First-principles data

Calculations on Al4Se3S in Cm with HSE06+D3(BJ) yield an enthalpy of formation of -0.84 eV/atom.
With PBEsol, we obtain for ScLi2Sb in P4/mmm an enthalpy of formation of -0.56 eV/atom.
With LAK, we obtain for Al1 Cu2 Pt1 in #216 an enthalpy of formation of -0.49 eV/atom.
With WC, we obtain for La4NiIn3 in Pmm2 (remark: doubtful: it includes the strain energy of another functional's geometry) an enthalpy of formation of -0.33 eV/atom.
Calculations on KHSe in I4mm with RPA@r2SCAN yield an enthalpy of formation of -0.77 eV/atom. As measured, KHSe (R-3m) has a formation enthalpy of -35.9 kcal/mol (298 K).
Calculations on Co6 Fe1 La3 Ru2 in #12 with r2SCAN+rVV10 yield an enthalpy of formation of 0.02 eV/atom.
Calculations on Ba1 Ca1 Cu1 in #129 with r2SCAN+SOC yield an enthalpy of formation of 0.05 eV/atom.
With vdW-DF-cx, we obtain for Al3 Ca1 Ge1 in #8 (remark: doubtful: it includes the strain energy of another functional's geometry) an enthalpy of formation of -0.27 eV/atom.